Calculated properties

Within r2SCAN+rVV10, one H2 molecule in LaAlO3 (amorphous) (at one cell's bottleneck, in a ring of 1 Al, 3 La and 4 O atoms, centred 1.83 Å from the nearest atom of the undisturbed glass, closest contact H to O 1.89 Å) (remark: not checked against measurements; a learned potential made the glass; for the intact gas, which may also react with the glass; a lower path may be missing; a structure isn't fully relaxed) is found to have a barrier to diffusion (highest point of the easiest path through the glass, relative to the lowest site) of 1.38 eV.
One H2 molecule in ZnSnO3 (amorphous) was studied in r2SCAN+rVV10 (remark: not checked against measurements; a learned potential made the glass; for the intact gas, which may also react with the glass; in some cells one of the path's saddles is unconfirmed, so the barrier may be too low, or a lower path may be missing, or the gas reacts beyond the saddle, or the energy may include a settling of the glass, or a lower site may be missing), where its barrier to diffusion (highest point of the easiest path through the glass, relative to the lowest site, median over 3 cells) equals 1.47 eV and its barrier to diffusion with zero-point energy (highest point of the easiest path through the glass, relative to the lowest site, median over 3 cells) equals 1.48 eV.
One CO molecule in amorphous GeSe2 (at one cell's bottleneck, centred 2.44 Å from the nearest atom of the undisturbed glass, closest contact C to Se 2.56 Å) was studied in r2SCAN+rVV10 (remark: not checked against measurements; a learned potential made the glass; a lower path may be missing; counted from a lower form of the glass), where its barrier to diffusion (highest point of the easiest path through the glass, relative to the lowest site) equals 1.08 eV.
One Ne atom in Al2SiO5 (amorphous) was studied in r2SCAN on r2SCAN+rVV10 geometries (remark: not checked against measurements; a learned potential made the glass; in some cells counted from a lower form of the glass), where its barrier to diffusion (highest point of the easiest path through the glass, relative to the lowest site, median over 5 cells) equals 1.62 eV.